Computed values

- amorphous InGaZnO4 of low density (4.75 g/cm³), In atom (neighbours O at 2.05, 2.07, 2.10, 2.21 and 2.23 Å; nearest metal Ga at 2.91 Å; 3.51 Å from the defect) at interstitial H (charge 0; as H on metal; nearest metals Zn at 1.6 Å, In at 2.1 Å, Zn at 3.2 Å, In at 3.5 Å and Ga at 3.6 Å): LAK on r2SCAN geometries (remark: a learned potential made the glass; the structure isn't a minimum in HSE06; the isotropic part lacks core polarization; this form is never the stable one in HSE06) isotropic ¹¹⁵In hyperfine coupling -50.4 MHz, principal ¹¹⁵In hyperfine value (smallest in size) -48.7 MHz, principal ¹¹⁵In hyperfine value (middle in size) -49.6 MHz, principal ¹¹⁵In hyperfine value (largest in size) -52.8 MHz